First-principles data

| formula | space group | method | result |
|---|---|---|---|
| NaAu2F7 | No. 15 | DFT (r2SCAN) | field gradient Vzz (Au) -22.3 ×10²¹ V/m²; field gradient's asymmetry (Au) 0.64 |
| YPt2Si | No. 62 | DFT (r2SCAN) | field gradient Vzz (Pt) -17.2 ×10²¹ V/m²; field gradient's asymmetry (Pt) 0.41; field gradient's asymmetry (Si) 0.33 |
| Cs2PdIrO6 | P-3m1 | DFT (r2SCAN) | field gradient Vzz (Ir) -2.45 ×10²¹ V/m²; field gradient's asymmetry (Ir) 0.00 |
| CuAgAuZn3 | No. 11 | DFT (r2SCAN) | field gradient Vzz (Au) 8.76 ×10²¹ V/m²; field gradient's asymmetry (Au) 0.85; quadrupole coupling size (Au) 116 MHz; highest NQR line (Au) 64.6 MHz |
| YIrPdGe2 | No. 119 | DFT (r2SCAN) | field gradient Vzz (Ir) -10.1 ×10²¹ V/m²; field gradient's asymmetry (Ir) 0.00; quadrupole coupling size (Ir) 199 MHz; highest NQR line (Ir) 99.5 MHz |
| La6PtSn2 | No. 189 | DFT (r2SCAN) | field gradient Vzz (Pt) 21.1 ×10²¹ V/m²; field gradient's asymmetry (Pt) 0.23 |
| ordered Y3Mg0.5Zn0.5 | No. 139 | DFT (r2SCAN) | field gradient Vzz (Mg) -0.60 ×10²¹ V/m²; quadrupole coupling size (Mg) 2.90 MHz; highest NQR line (Mg) 0.869 MHz; field gradient Vzz (Zn) -0.25 ×10²¹ V/m²; quadrupole coupling size (Zn) 0.726 MHz; highest NQR line (Zn) 0.218 MHz |
| CaAuInAl | No. 36 | DFT (r2SCAN) | field gradient Vzz (Au) 6.91 ×10²¹ V/m²; field gradient's asymmetry (Au) 0.94 |
| CaPtAgGa2 | No. 129 | DFT (r2SCAN) | field gradient Vzz (Pt) -4.26 ×10²¹ V/m²; field gradient's asymmetry (Pt) 0.00 |
| V5Ru4Ir | No. 123 | DFT (r2SCAN) | field gradient Vzz (Ir) 5.58 ×10²¹ V/m²; field gradient's asymmetry (Ir) 0.00; quadrupole coupling size (Ir) 110 MHz; highest NQR line (Ir) 55.1 MHz |
| Zr5HgIn4 | No. 123 | DFT (r2SCAN) | field gradient Vzz (Hg) -30.4 ×10²¹ V/m²; field gradient's asymmetry (Hg) 0.00; quadrupole coupling size (Hg) 284 MHz; highest NQR line (Hg) 142 MHz |
| Pt3In | No. 194 | DFT (r2SCAN) | field gradient Vzz (Pt) -5.26 ×10²¹ V/m²; field gradient's asymmetry (Pt) 0.00 |
| Ag5Hg4P8Cl5 | C2/m | DFT (r2SCAN) | field gradient Vzz (Hg) -67.1 ×10²¹ V/m²; field gradient's asymmetry (Hg) 0.04; quadrupole coupling size (Hg) 628 MHz; highest NQR line (Hg) 314 MHz |
| CsLuHgTe3 | No. 63 | r²SCAN+rVV10 | field gradient Vzz (Hg) -13.0 ×10²¹ V/m²; field gradient's asymmetry (Hg) 0.67; quadrupole coupling size (Hg) 121 MHz; highest NQR line (Hg) 65.1 MHz |
| CaPtAl11 | No. 12 | DFT (r2SCAN) | field gradient Vzz (Pt) 2.78 ×10²¹ V/m²; field gradient's asymmetry (Pt) 0.70 |
| BaOsO5 | No. 44 | DFT (r2SCAN) | field gradient Vzz (Os) 55.9 ×10²¹ V/m²; field gradient's asymmetry (Os) 0.05 |
| La4PdZn | P4/mcc | DFT (r2SCAN) | field gradient Vzz (Zn) 1.20 ×10²¹ V/m²; field gradient's asymmetry (Zn) 0.00; quadrupole coupling size (Zn) 3.54 MHz; highest NQR line (Zn) 1.06 MHz |
| Pd8PtSb2 | Immm | DFT (r2SCAN) | field gradient Vzz (Pt) -2.17 ×10²¹ V/m²; field gradient's asymmetry (Pt) 0.69 |
| Dy5Ir4Si10 | No. 127 | DFT (r2SCAN) | field gradient Vzz (Ir) -7.82 ×10²¹ V/m²; field gradient's asymmetry (Ir) 0.62; quadrupole coupling size (Ir) 154 MHz; highest NQR line (Ir) 81.9 MHz |
| V2AuN | No. 166 | DFT (r2SCAN) | field gradient Vzz (Au) -18.1 ×10²¹ V/m²; field gradient's asymmetry (Au) 0.00 |
| LaY2Pt | No. 63 | DFT (r2SCAN) | field gradient Vzz (Pt) 33.9 ×10²¹ V/m²; field gradient's asymmetry (Pt) 0.27 |
| Rb2Hg2PdBr8 | C2/m | r²SCAN+rVV10 | field gradient Vzz (Hg) -46.9 ×10²¹ V/m²; field gradient's asymmetry (Hg) 0.30 |
| Na2Hg(HF2)F4 | No. 58 | DFT (r2SCAN) | field gradient Vzz (Hg) 24.4 ×10²¹ V/m²; field gradient's asymmetry (Hg) 0.32 |
| Sr3CaGa2 | Immm | DFT (r2SCAN) | field gradient Vzz (Ca) 3.49 ×10²¹ V/m²; field gradient's asymmetry (Ca) 0.47; quadrupole coupling size (Ca) 3.45 MHz; highest NQR line (Ca) 0.722 MHz; field gradient's asymmetry (Ga) 0.50 |
| Ni4Pt | I4/m | DFT (r2SCAN) | field gradient Vzz (Pt) 1.60 ×10²¹ V/m²; field gradient's asymmetry (Pt) 0.00 |
| BaHgSn | No. 194 | DFT (r2SCAN) | field gradient Vzz (Hg) 43.7 ×10²¹ V/m²; field gradient's asymmetry (Hg) 0.00 |
| ordered Rb0.5Na0.5Hg2 | No. 191 | DFT (r2SCAN) | field gradient Vzz (Hg) 16.8 ×10²¹ V/m²; field gradient's asymmetry (Hg) 0.00; quadrupole coupling size (Hg) 157 MHz; highest NQR line (Hg) 78.7 MHz |
| AgIrF5 | No. 15 | DFT (r2SCAN) | field gradient Vzz (Ir) -16.0 ×10²¹ V/m²; field gradient's asymmetry (Ir) 0.45; quadrupole coupling size (Ir) 315 MHz; highest NQR line (Ir) 163 MHz |
| C11H8HgI3N3O | C2/m | r²SCAN+rVV10 | field gradient Vzz (Hg) -38.3 ×10²¹ V/m²; field gradient's asymmetry (Hg) 0.85; quadrupole coupling size (Hg) 358 MHz; highest NQR line (Hg) 199 MHz; field gradient's asymmetry (O) 0.06 |
| HfTaMn2Ir2Al2 | P-4m2 | DFT (r2SCAN) | field gradient Vzz (Hf) -1.55 ×10²¹ V/m²; field gradient's asymmetry (Hf) 0.14; quadrupole coupling size (Hf) 127 MHz; highest NQR line (Hf) 27.1 MHz; field gradient's asymmetry (Ta) 0.69 |
| Zr3PtGa3 | C2/m | DFT (r2SCAN) | field gradient Vzz (Pt) 20.0 ×10²¹ V/m²; field gradient's asymmetry (Pt) 0.34 |
| Sr5Ca2Zn | No. 55 | DFT (r2SCAN) | field gradient Vzz (Ca) 0.66 ×10²¹ V/m²; field gradient's asymmetry (Ca) 0.45; quadrupole coupling size (Ca) 0.654 MHz; highest NQR line (Ca) 0.137 MHz; field gradient Vzz (Zn) 0.55 ×10²¹ V/m²; field gradient's asymmetry (Zn) 0.79 |